* Nb2C (P-3m1), B substituting for C, 1 in 9: DFT (PBE) substitution energy 0.69 eV
* ordered Ta0.5Nb0.5SSe (Cm, no. 8), isolated sheet, 2 layers thick: rev-vdW-DF2 cleavage energy 0.41 J/m2